Simulation summary

formula & symmetry & system & functional & remark & result \\
\hline
amorphous Ga-Zn oxide (Ga:Zn = 5:1) & - & Ga atom (with a share of the trapped electrons; neighbours O at 1.97, 1.98, 1.99 and 2.05 Å; nearest metal Ga at 2.64 Å; 1.64 Å from the defect) at an O vacancy (charge 0; the missing O was bonded to 3 Ga; nearest metals Ga at 1.6 Å, Ga at 1.6 Å, Ga at 2.3 Å, Ga at 3.3 Å and Ga at 3.7 Å) & LAK ΔSCF on r²SCAN geometries & not checked against measurements; a learned potential made the glass & core-level Ga 2p binding-energy shift (relative to its element's mean in the defect-free film) -0.04 eV \\
gas-phase reaction Nb(NtBu)(NEt2)3 + NH3 → Nb(NtBu)(NH2)(NEt2)2 + HNEt2 & - & - & PBE0-D3(BJ) & not checked against measurements & reaction enthalpy at 298 K 8.5 kJ/mol; reaction entropy at 298 K and 1 bar 45 J/(mol K) \\
Co-doped monoclinic HfO₂ (P21/c) with Co on 3.12% of cation sites and charge-compensating vacancies on 1.56% of O sites & - & zero stress, one Hf₃₁CoO₆₃ special quasirandom structure (SQS) & DFT-HSE06 & not checked against measurements & calculated band gap (counting any defect levels) 4.68 eV \\
amorphous Al₂O₃ at zero adsorbate coverage & - & reaction Al(CF3COO)* + CF3COOH(g) → Al(CF3COO)2* + H* (on O) at a top Al atom (originally bonded to 3 O), cell area 1.11 nm² & RPBE//r²SCAN+rVV10 & not checked against measurements; one patch of a glass that a learned potential made & reaction energy of the ligand's uptake -2.12 eV \\
zinc-blende GaAs & F-43m & beryllium–arsenic defect pair (Be_{Ga}–As_{Ga}), charge -1, Cs symmetry, local vibrational mode: the 3rd highest of 3 & DFT-r2SCAN & less sure, as it changed much in a smaller cell & harmonic wavenumber 469 cm-1 \\
gaseous Hf(OH) & - & name: hydroxohafnium & r²SCAN-D4//ωB97X-D3(BJ) & not checked against measurements; more diffuse functions might bind the anion more; the ion is at best metastable & adiabatic electron affinity 0.19 eV \\
dissociative electron attachment to gas-phase MoBr₄ yielding MoBr₃⁻ + Br & - & - & PBE0-D3(BJ)//ωB97X-D3(BJ) & not checked against measurements & thermochemical threshold energy at 0 K 0.26 eV \\
4H-SiC(0001), with one H on each top Si atom, after replacing 9.2 H per nm² by F & - & removal of one surface atom as CF4(g), cell area 0.98 nm² & r²SCAN+rVV10 & not checked against measurements; a rebuilt layer, which a real surface needn't reach; an upper bound; on the hexagonally stacked one of this polytype's two terraces & removal energy (at the easiest site found, with any ligands taken from the surface) 15.41 eV \\